Calculated properties

Formula & Space group & Case & experiment & Functional & Remark & Result \\
\hline
orthorhombic Cd$_3$STe$_2$ & Imm2 & - & - & QSGW with the vertex & - & band gap by QSGW with the vertex 1.78 eV; least direct gap by QSGW with the vertex 1.78 eV \\
cubic Ba$_6$Na$_2$Ni & Fm$\bar{3}$m & - & - & DFT (r2SCAN) & - & bulk modulus 9 GPa \\
tetragonal CaHg$_3$Mg$_8$S$_{16}$Zn$_4$ & I$\bar{4}$m2 & - & - & r²SCANh & - & formation energy -1.3 eV per atom \\
monoclinic AgBi$_2$KO$_4$ & C2/m & - & - & r²SCAN+rVV10 & - & volume 19 Å³ per atom \\
alpha-BFO & - & (11$\bar{2}$0) surface plane, on: cation & - & r²SCAN+U & - & adsorption energy of CO on a metal or metalloid ion -0.35 eV \\
hexagonal Al$_3$LaPd$_2$ & P6/mmm & neutral V$_{\mathrm{Pd}}$ defect & - & r²SCAN with the RPA's correction & - & energy of a vacancy of Pd with the RPA's correction 2.23 eV \\
orthorhombic AlReSc & Cmcm & - & - & DFT (r2SCAN) & - & formation energy -0.5 eV per atom \\
GeSi3O8 & P3221 & - & - & hybrid DFT (HSE06) & - & electronic permittivity 2.40; lowest optical vibration at Γ 61 cm⁻¹; highest vibration at Γ, with the longitudinal shift 1215 cm⁻¹ \\
Mg16Ti7GeO32 & C2 & (22-1) surface & - & DFT (r2SCAN) & - & surface energy 1.2 J/m² \\
orthorhombic CaO$_3$V & - & (120) surface plane & - & DFT (r2SCAN) & - & surface energy 1.0 J/m² \\
cubic Nb$_3$Te & Pm$\bar{3}$n & (110) surface plane & - & the study of adsorption in HSE06+D4 (starting from r²SCAN's structures) & - & adsorption energy of O by HSE06+D4 -2.30 eV \\
orthorhombic Ga$_3$In$_2$P$_3$S$_3$ & Pmm2 & - & - & DFT (r2SCAN) & - & formation energy -0.6 eV per atom \\
orthorhombic LiNiO$_4$Sb & Imma & - & - & r²SCAN+U & - & formation energy -1.7 eV per atom \\
tetragonal BaCaF$_2$Mg$_2$P$_2$ & P4/nmm & - & - & DFT (r2SCAN) & - & shear modulus 24 GPa; Young's modulus 62 GPa \\
orthorhombic Ag$_3$Au$_2$Sn & Fddd & - & - & DFT (r2SCAN) & - & magnetic moment 0.0 μB per atom \\
tetragonal Cl$_4$K$_2$Mg & I4/mmm & - & - & r²SCAN+rVV10 & - & density 2.18 g/cm³; energy above competing phases 14 meV/atom; cohesive energy 3.55 eV/atom \\
rhombohedral Co$_8$CuHf$_3$ & R3m & (10$\bar{1}$4) surface plane & - & DFT (r2SCAN) & - & surface energy 2.5 J/m² \\
orthorhombic NiScZn & Pnma & - & - & DFT (r2SCAN) & - & formation energy -0.5 eV per atom \\
triclinic O$_{30}$Ti$_{19}$ & P1 & - & - & DFT (r2SCAN) & - & shear modulus 91 GPa; Young's modulus 238 GPa \\
monoclinic Ga$_3$Hf$_2$Ni & Cm & (31$\bar{1}$) surface plane, spin-paired calculation & - & DFT (r2SCAN) & - & surface energy 1.7 J/m² \\
hexagonal Al$_2$Hf$_3$Pd$_3$ & P6$_3$/mcm & - & - & DFT (r2SCAN) & - & volume 17 Å³ per atom \\
Zn16Si16CSb31 & C2 & - & - & HSEsol & - & density 5.25 g/cm³; energy above competing phases 85 meV/atom \\
cubic zinc telluride (ZnTe) & F$\bar{4}$3m & (331) surface plane & ZnTe (F-43m): surface energy 0.56 J/m² ((110) face, fracture energy, fracture experiments) & DFT (r2SCAN) & may be polar & surface energy 0.5 J/m² \\
tetragonal FN$_2$Ti$_2$ & I4/mmm & - & - & DFT (r2SCAN) & - & bulk modulus 223 GPa \\